Calculated properties

PET-OMat-S (machine-learned potential) run on zinc phosphide ZnP (P1̄, triclinic) finished: average volume per atom = 18.8 Å³ per atom
SevenNet-l3i5 (machine-learned potential) run on intermetallic CrNi₂ (P6₃/mmc, hexagonal) finished: average volume per atom = 10.8 Å³ per atom